Computed values

At the HSE06 level, ScZrSnC (P-3m1) shows a bulk modulus of 119 GPa.

According to HSE06, Ga3AlP2Sb2 (Pmm2) has a bulk modulus of 68 GPa.